First-principles data

| Formula | Case | Functional | Remark | Cell spin magnetic moment [μ_B] |
|---|---|---|---|---|
| D022 VPd<sub>3</sub> | titanium at the vanadium position, 1/8 substitution | r²SCAN+D3(BJ)-ATM | doubtful | 8.256 |